DFT results

wurtzite InSb by SCAN (remark: doubtful: it includes the strain energy of another functional's geometry) -> energy difference ΔE with respect to the zincblende phase 10.62 meV/atom